Computed values

La3Ge (No. 139) by BEEF-vdW → DOS within ~0.2 eV of E_F 1.325 states/eV per atom, Fermi velocity averaged over the Fermi surface 3.621 10⁵ m/s